DFT results

Formula; Symmetry; Functional; Remark; Atomic volume [Å³ per atom]
intermetallic Mg₂Y₃ScPd₆; #107; r2SCAN meta-GGA; -; 19.0
Cr3Mn4; I4/mmm; r²SCAN+rVV10; -; 10.8
intermetallic La₃AuZn₂; #123; DFT (PBEsol); -; 25.3
intermetallic Li₄CaBi₂; #12; DFT (PBEsol); -; 22.7
yttrium palladium aluminum silicide Y₃PdAl₃Si₂; #189; PET-OMat-S (machine-learned potential); -; 19.5
manganese iron fluoride MnFe₂F₈; #121; CHGNet 0.3.0 (machine-learned potential); not the ground state; 11.9
intermetallic Ta₃WMo₂; #65; DFT (PBEsol); -; 16.4
intermetallic RhZn₂Al₆; #189; r²SCAN+D3(BJ)-ATM; -; 15.1